We ran ωB97M-V/C-PCM//B3LYP-D4 with no outer waters and a literature proton hydration energy on aqueous [WO2F4]²⁻ + e⁻ → [WO2F4]³⁻ (remark: the same calculation in ωB97M-V/SMD missed its lab check) and found that its standard reduction potential vs SHE is -2.22 V.
When the reaction Si-O + HBr → Si-Br + H-O of one molecule with one Si-O bond in a-Si4O5N2 (attack at the Si of one SiO3N1 unit, 1.61 Å bond taken as typical, leaving O shared by 2 Si with a bridging angle of 149°) is calculated with PBE0-D3(BJ) on r2SCAN+rVV10 geometries (remark: barely checked against measurements; a learned potential made the glass; probably about 0.2 eV too low, to judge by coupled cluster on molecules; the attacked bond doesn't fully break), the transition-state energy (relative to the free gas and the empty glass) is 2.07 eV and the activation barrier (from the molecule's lowest state beside the bond) is 0.68 eV.
We ran r2SCAN meta-GGA on a defect pair of a C substitutional on O and Li at an interstitial site in α-quartz silicon(IV) oxide [P3221] (total magnetic moment 2 μB for q = +1 and 1 μB for q = 0, metastable configuration at q = 0) (remark: the pair isn't bound at some charges) and found that its mass-weighted displacement ΔQ between the charge states (+1/0) is 1.83 amu^½ Å and its largest displacement of an atom between the charge states (+1/0) is 0.23 Å.
When one impact of a neutral 25 eV Ar atom on m-HfO2(-111) fluorinated to 18.3 F atoms/nm² (incident at 30° from the normal, on a line that passes 1.72 Å from F 1.0 Å above the top and 1.09 Å from Hf 0.5 Å below the top, slab at 0 K) is calculated with r2SCAN+rVV10 on r2SCAN geometries (remark: not checked against measurements; one trajectory, not a mean), the lasting energy change (of the relaxed slab and whatever left it, at rest, over the untouched slab and the free projectile) is 0.97 eV.
When a defect pair of a S substitutional on C and N at an interstitial site in 4H-carborundum [P63mc] (global-minimum configuration found for each charge state) is calculated with r2SCAN meta-GGA (remark: not checked against measurements), the relaxation volume (charge +1, Fermi level at the valence band top) is 19.7 Å³, the relaxation volume (charge +1, Fermi level at the conduction band bottom) is 20.0 Å³, the slope of the formation energy with tensile biaxial strain in the (001) plane (charge +1, Fermi level at the valence band top) is -705 meV/%, the slope of the formation energy with tensile strain under uniaxial stress along [100] (charge +1, Fermi level at the valence band top, minimum over orientations) is -370 meV/% and the slope of the formation energy with tensile strain under uniaxial stress along [100] (charge +1, Fermi level at the valence band top, maximum over orientations) is -124 meV/%.
When a neutral S atom on Si's site in H-terminated Si(001)-(2×1) under −1.5% in-plane strain (2.29 nm² surface cell) is calculated with HSE06-D3(BJ)//r2SCAN+rVV10 (remark: r2SCAN+rVV10 missed its lab check), the segregation energy from the ninth atomic layer to the third atomic layer (between the dimer rows) (negative if favourable) is -0.03 eV, the segregation energy from the ninth atomic layer to the fourth atomic layer (between the dimer rows) (negative if favourable) is 0.10 eV, the segregation energy from the ninth atomic layer to the fourth atomic layer (under a dimer row) (negative if favourable) is 0.02 eV and the segregation energy from the ninth atomic layer to the sixth atomic layer (negative if favourable) is -0.01 eV.
We ran binary-encounter-Bethe (BEB) theory on G0W0 levels//ωB97X-D3(BJ) on gaseous AuMe(PMe3) (name: methyl(trimethylphosphine)gold) (remark: not checked against measurements) and found that its electron-impact ionization rate coefficient (Maxwellian electrons, kT = 2 eV) is 1e-15 m³/s, its electron-impact ionization rate coefficient (Maxwellian electrons, kT = 3 eV) is 7e-15 m³/s, its electron-impact ionization rate coefficient (Maxwellian electrons, kT = 5 eV) is 4e-14 m³/s and its electron-impact ionization rate coefficient (Maxwellian electrons, kT = 10 eV) is 1.9e-13 m³/s.
We ran rev-vdW-DF2 on Pt(CH2)(CH3)(CO)2 adsorbed on the Pt (111) facet (remark: a bond is so stretched that an adsorbate may be little more than its pieces; a ligand is bound by another atom than usual) and found that its net Bader charge on the adsorbate is -0.09 e, its work function change on adsorption (one adsorbate per 1.29 nm²) is -0.35 eV and its highest harmonic wavenumber of the adsorbate is 3060 cm-1.
We ran r2SCAN meta-GGA on a Zn atom (bonded to 4 O; 2.99 Å from the defect) at an O vacancy holding one H (charge -1; as H on metal; the missing O was bonded to 2 Ga and 1 Zn; nearest metals Ga at 1.8 Å, Ga at 1.8 Å, Zn at 2.4 Å, Zn at 3.0 Å and Zn at 3.3 Å) in amorphous Ga-Zn oxide (Ga:Zn = 1:1) (remark: such values missed their lab check; a learned potential made the glass; metals trap two of the electrons) and found that its quadrupole coupling C_Q of ⁶⁷Zn is 19.1 MHz and its field-gradient asymmetry η is 0.15.
When HfO2 + 6.25 at.% In (cation basis), orthorhombic Pbca, antipolar, with 1.56% of O sites empty to balance the dopant charge (ε_xx = ε_yy = +2% referred to the polar phase's (111) plane, this phase's own lowest-energy orientation, one SQS realization, Hf30In2O63) is calculated with r2SCAN+rVV10, the effective coordination number of In is 6.3, the mean bond length of In is 2.203 Å, the effective coordination number of Hf is 6.7, the mean bond length of Hf is 2.141 Å, the effective coordination number of O is 3.4 and the mean bond length of O is 2.144 Å.
We ran HSE06 hybrid DFT on a defect pair of an O substitutional on As and a Si substitutional on Ga in gallium monoarsenide (GaAs) (charge -1, spin 1/2, about Cs symmetry, nucleus: Ga with 4 As at 2.46 to 2.48 Å, 4.48 Å from the atom with the most spin, mean of 2 alike) (remark: this charge is never the stable one) and found that its net spin on the atom (in its Voronoi cell) is 0.029 electrons, its net s spin on the atom (in its PAW sphere) is 0.011 electrons, its net p spin on the atom (in its PAW sphere) is 0.011 electrons and its net d spin on the atom (in its PAW sphere) is 0.002 electrons.
When a surface Zn atom (bonded to 3 O, and to O of the adsorbate; 1.1 Å below the adsorbate-free surface's top heavy atom; one of 2 alike) beside the adsorbed product of the step OH* + AcOH → OAc* + H2O on hydroxylated wurtzite ZnO(0001), with 5.6 bridging OH per nm² (coverage 0.92 per nm²) is calculated with r2SCAN ΔSCF on r2SCAN+rVV10 geometries (remark: the slab has an unscreened polarization field; the product may have lower forms), the final-state (screening) part of the Zn 2p3/2 shift (relative to the substrate's own line) is 0.35 eV.
We ran DFT (PBEsol) on Zn-doped rock-salt CaO (8 Zn replacing Ca in 16 formula units) (single stress-free SQS, space group P1, pseudocubic axes a ≤ b ≤ c, single-domain response at 0 K and constant strain) (remark: the same calculation in r2SCAN+rVV10 missed its lab check) and found that its lowest principal static permittivity is 17.5, its middle principal static permittivity is 19.9 and its highest principal static permittivity is 22.3.
We ran r2SCAN on HSE06 geometries on an Ir substitutional on Si in beta-trisilicon tetranitride [P63/m] (charge -1, spin 1, about Cs symmetry, nucleus: Si with 4 N at 1.66 to 1.73 Å, 3.17 Å from the atom with the most spin) (remark: the ground state is unsure) and found that its net spin on the atom (in its Voronoi cell) is 0.022 electrons.
When a Ga atom (in C2H6GaO; bonded to O and C, and to 2 O of the surface) of the adsorbed product of the step O-GaMe2* + N2O → O-GaMe(OMe)* + N2 (earlier: GaMe3 binds at O-H and loses Me as CH4) on hydroxylated β-Ga2O3(010) surface with 5.8 terminal and 5.8 bridging OH groups per nm² (surface concentration Γ = 0.73 nm⁻²) is calculated with HSE06 ΔSCF on r2SCAN+rVV10 geometries (remark: not checked against measurements; the product may have lower forms), the core-level Ga 2p3/2 binding-energy shift (relative to Ga bonded to 3 C in gaseous GaMe3) is 0.00 eV.
When a defect pair of a Fe substitutional on Ga and a Li substitutional on Ga in gallium mononitride (GaN) (charge -1, spin 3, about Cs symmetry, nucleus: N with 1 Fe at 1.88 Å, 2 Ga at 1.90 Å and 1 Li at 2.00 Å, 1.88 Å from the atom with the most spin) is calculated with DD-PBE0 on HSE06 geometries (remark: a state with opposed spins is lower; not HSE06's ground state), the isotropic ¹⁴N hyperfine coupling a is 4.54 MHz, the axial ¹⁴N hyperfine coupling b (A∥ = a + 2b) is -0.81 MHz, the quadrupole coupling eQVzz/h of ¹⁴N is -1.36 MHz and the net spin on the atom (in its Voronoi cell) is 0.284 electrons.
We ran ωB97M-V/SMD//B3LYP-D4 on the reaction of H3O⁺(aq) with the InAs model cluster In(OH)2(H2O)-AsH2 that hydrolyzes the In–As bond (no extra explicit H2O, [etchant] = 1 M, hydrolytic pathway) (remark: this method missed its lab check; the metal has fewer neighbors than in many solids, so may react far more easily than its film; the metal may hold too few waters; with so few waters the barrier may be far off; ωB97M-V's barriers on metals are below measured ones) and found that its gas-phase electronic part of the Gibbs energy barrier at 25 °C is 150.0 kJ/mol, its continuum solvation part of the Gibbs energy barrier at 25 °C is -23.0 kJ/mol, its zero-point part of the Gibbs energy barrier at 25 °C is -10.3 kJ/mol, its thermal enthalpy part of the Gibbs energy barrier at 25 °C is -6.9 kJ/mol and its entropic (-TΔS) part of the Gibbs energy barrier at 25 °C is 14.7 kJ/mol.
We ran CCSD(T)//ωB97X-D3(BJ) on the gas-phase oxidative addition PtCl2(CO)2 + HBr → PtHBrCl2(CO)2 (remark: the same calculation in ωB97M-V missed its lab check on transition metals' reaction enthalpies) and found that its reaction enthalpy at 298 K is 81.4 kJ/mol.
We ran RPBE on Ag3Sn [Pmmn] (D0a, b < c < a, uniaxial tension along [100], other stresses relaxed) (remark: not checked against measurements) and found that its engineering tensile strain at the peak stress is 9.4 %.
We ran r2SCAN+rVV10 on a w-Ga0.67Sc0.33N(0001) capacitor (Mo(110) electrodes, shorted, V = 0) (thickness 8 cation planes, ordered alloy, minority cation in zigzag chains, electrode bcc Mo strained to match the film, single polar domain) (remark: not checked against measurements; the electrode is strained by up to 5.2%; an interface reacted) and found that its out-of-plane electric field in the film (negative if it opposes the polarization) is 0.7 MV/cm.
When surface-bound CH3CH(CH3)NH2 on aluminum-terminated Ni2Al3(10-11) is calculated with detailed balance with unit sticking on r2SCAN+rVV10//rev-vdW-DF2 (remark: the same calculation in rev-vdW-DF2 missed its lab check on binding energies), the log10 of the desorption rate constant in s⁻¹ (200 °C) is 2.5, the log10 of the desorption rate constant in s⁻¹ (300 °C) is 4.9 and the log10 of the desorption rate constant in s⁻¹ (400 °C) is 6.6.
When a defect pair of a substitutional Au dopant and a substitutional Ga dopant in elemental silicon (Si) (charge +1, spin 1/2, about Cs symmetry, nucleus: Si with 4 Si at 2.33 to 2.36 Å, 6.14 Å from the atom with the most spin, mean of 2 alike) is calculated with PBEsol on HSE06 geometries, the net spin on the atom (in its Voronoi cell) is 0.026 electrons.
When Fe diffusing by the vacancy mechanism in vanadium aluminium carbide (V2AlC) [P63/mmc] (Al-site substitutional–vacancy pair, vacancy also on the Al site) is calculated with r2SCAN meta-GGA (remark: this method missed its lab check), the activation energy of diffusion at a fixed vacancy concentration is 1.05 eV.
When an O atom (bonded to 3 In and 1 Zn; to 4 In and 1 Zn without the defect; 3.09 Å from the defect) at interstitial H (charge -1; as H on metal; nearest metals In at 2.0 Å, In at 2.1 Å, In at 2.8 Å, In at 3.0 Å and Zn at 3.0 Å) in amorphous oxide of In and Zn in the atomic ratio 2:1 is calculated with LAK on r2SCAN geometries (remark: such values missed their lab check; a learned potential made the glass; usually not the lowest form at this charge; includes a lasting rearrangement of the glass), the quadrupole coupling C_Q of ¹⁷O is 1.09 MHz.